- RhV<sub>3</sub>O<sub>9</sub> [C2/c, #15]: r2SCAN polaron mass for electrons 1.7 m_e
- Cu<sub>2</sub>InGaTe<sub>2</sub>Se<sub>2</sub> [C2, #5]: r2SCAN+rVV10 u<sub>rms</sub>(Ga) along a at 298 K 0.112 angstrom, root-mean-square displacement of gallium atoms along b at 298 K 0.107 angstrom, u<sub>rms</sub> of Ga along c at 298 K 0.110 angstrom, u<sub>rms</sub>(Te) along a at 298 K 0.104 angstrom, root-mean-square displacement of tellurium atoms along b at 298 K 0.105 angstrom, u<sub>rms</sub> of Te along c at 298 K 0.106 angstrom
- Ti<sub>2</sub>V<sub>3</sub>Al<sub>2</sub> [C2/m, #12]: r2SCAN + SOC magnetocrystalline anisotropy K 0.065 MJ/m³, magneto-crystalline anisotropy energy E<sub>MCA</sub> 0.015 meV per magnetic atom
- interface between amorphous Dy<sub>0.7</sub>Ta<sub>0.3</sub>O<sub>1.31</sub>N<sub>0.33</sub> and 4H-SiC: r2SCAN with hybrid band edges (remark: a learned potential made the glass; this method failed a lab check: barrier for electrons; 4f levels left out) conduction band offset (insulator relative to the semiconductor) 0.235 eV